DFT results

## isolated slab with 6 metal-atom layers built from bulk ferroelectric Pca21 Hf0.5Zr0.5O2 in the (010) orientation, P ∥ c, alternating Hf/Zr planes, 3 H2O(ads)/27 Å² on each face
r2SCAN+rVV10 results
remark: not checked against measurements; some molecules are loosely bound and turn easily; sensitive to the arrangement of H
mean nearest-neighbor cation–anion distance in cation layer 1 from the face with higher E_vac: 2.135 angstrom
mean nearest-neighbor cation–anion distance in cation layer 2 from the face with higher E_vac: 2.140 angstrom
mean nearest-neighbor cation–anion distance in cation layer 3 from the face with higher E_vac: 2.141 angstrom
mean nearest-neighbor cation–anion distance in cation layer 4 from the face with higher E_vac: 2.141 angstrom
mean nearest-neighbor cation–anion distance in cation layer 5 from the face with higher E_vac: 2.140 angstrom
mean nearest-neighbor cation–anion distance in cation layer 6 from the face with higher E_vac: 2.135 angstrom